Simulation summary

Task: estimate the r2SCAN+rVV10 result for a surface Si atom (bonded to 3 Si; 0.7 Å below the surface's top heavy atom; one of 4 alike) of clean Si(100)-p(2×2) surface with asymmetric dimers.
Answer: smallest bond length d(Si–Si) 2.33 Å and length of the longest silicon–silicon bond 2.34 Å